Simulation summary

| compound | case | theory | remark | lowest single-hop barrier (charge +2, the vacancy moves) [eV] |
|---|---|---|---|---|
| vacant O site in low-density amorphous InGaZnO4 (mass density 4.75 g/cm³) | average of 4 sites, O surrounded by 2 In + 1 Ga | hybrid DFT (HSE06) | a learned potential made the glass; not checked against measurements | 1.06 |